Computed values

r2SCAN+rVV10 run on clean Ru(0001) surface, surface Ru atom (bonded to 9 Ru, and to N of the adsorbate; 0.1 Å above the adsorbate-free surface's top heavy atom) beside intact adsorbed HNEtMe, adsorption density 0.99 nm⁻² finished: shortest Ru–Ru bond = 2.62 angstrom, largest bond length d(Ru–Ru) = 2.73 angstrom, surface–adsorbate Ru–N bond length = 2.24 angstrom